Computed values

Formula, Space group, Functional, Net moment [μB per atom]
BaCdLi4, No. 164, r2SCAN+rVV10, 0.00
Ga4MgN4, No. 166, HSE06, 0.00
F3H2NZn2, No. 11, r2SCAN+rVV10, 0.00
BiPdTh, No. 216, r2SCAN+rVV10, 0.00
K2Zn2AlAs3, P3m1, r2SCAN, 0.00
Ga2LiRe, No. 139, r2SCAN, 0.00
AsCuMg, No. 186, r2SCAN, 0.00
CdRhSb, No. 216, PBEsol, 0.00